CH2CNHCH adsorbed on Co(0001) by rev-vdW-DF2 → shortest bond from adsorbate C to surface Co 1.90 Å, shortest bond from adsorbate N to surface Co 2.12 Å, longest C-H bond length within the adsorbate 1.11 Å, C-N bond length within the adsorbate 1.41 Å, N-H bond length within the adsorbate 1.03 Å, C-C bond length within the adsorbate 1.42 Å
CH3C(O)CHC(CH2)O(ads) on CoSi(100) with Co/Si termination by rev-vdW-DF2 → shortest bond from adsorbate C to surface Co 2.06 Å, shortest bond from adsorbate O to surface Si 1.71 Å, longest C-C bond length within the adsorbate 1.49 Å, longest C-O bond length within the adsorbate 1.40 Å
cyclo[C(CH2CH3)CH2CH2CH2CH2] adsorbed on Al/Co-terminated CoAl(110) by rev-vdW-DF2 (remark: some starts fell apart, so it may be short-lived) → shortest bond from adsorbate C to surface Co 2.11 Å, longest C-C bond length within the adsorbate 1.56 Å
clean Si-Co-Si trilayer-terminated CoSi2(111) with adsorbed CF2, molecular adsorption, coverage 0.91 nm⁻² by rev-vdW-DF2 (remark: at best metastable, as a reacted form is lower in r2SCAN+rVV10) → shortest bond from adsorbate C to surface Co 1.98 Å